Within MACE-MPA-0 (machine-learned potential), Ru2NiPtGeSi3 (Pm) (2 + 2 superlattice) is found to have a formation energy from the elements of -0.53 eV per atom.
Within SevenNet-l3i5 (machine-learned potential), ZrWN2 (P-3m1) (1 + 1 superlattice) is found to have a formation energy from the elements of -0.73 eV per atom.
Within PBEsol, ordered Ta$_{0.5}$Nb$_{0.5}$C (P$\bar{6}$m2, No. 187) is found to have a formation energy from the elements of -0.23 eV per atom.
Sc2InGaAl2N6 (P4mm) (superlattice period 2 + 2) was studied in PET-OMat-S (machine-learned potential), where its formation energy from the elements equals -0.91 eV per atom.
ordered Ga$_{0.5}$Al$_{0.5}$Sb (R3m, No. 160) was studied in PBEsol (remark: doubtful: it includes the strain energy of another functional's geometry), where its formation energy from the elements equals -0.11 eV per atom.
SbAsS2I2 (Pmc21) (2 + 2 superlattice) was studied in rev-vdW-DF2, where its formation energy from the elements equals -0.46 eV per atom.
Co$_{2}$Ni$_{2}$SiGe$_{3}$ (Pm, No. 6) (1:1 superlattice) was studied in PBEsol, where its formation energy from the elements equals -0.41 eV per atom.
FeHgSb2 (P-3m1) was studied in PET-OMat-S (machine-learned potential), where its formation energy from the elements equals 0.15 eV per atom.